hexagonal 4H-SiC with Al at a doping level of 10^19.9 cm⁻³ (growth conditions: 1900 °C, anion share 1) by VASP (PBEsol) => base-10 logarithm of the hole concentration per cm³ 19.25, log10 of the compensating charge density in e/cm³ 15.24, dopant supersaturation -0.497 eV